Computed values

With r2SCAN with HSE06 band edges, we obtain for interstitial H in YSnF$_{7}$ (space group P2$_{1}$/c) (in the growth that favours it most) a formation energy with Fermi level at valence band top (charge +1) of -3.39 eV, a formation energy with Fermi level at valence band top (charge 0) of 2.64 eV and a formation energy with Fermi level at valence band top (charge -1) of 7.96 eV.
Calculations on the complex formed by a substitutional Al impurity at the Ti site and a substitutional Ga impurity at the Ti site in rutile (TiO$_{2}$) with DFT (r2SCAN) (remark: sensitive to the host's soft mode) yield a binding energy (positive if they attract) (Al_Ti(-1) + Ga_Ti(-1) → Al_Ti–Ga_Ti(-2)) of 0.12 eV.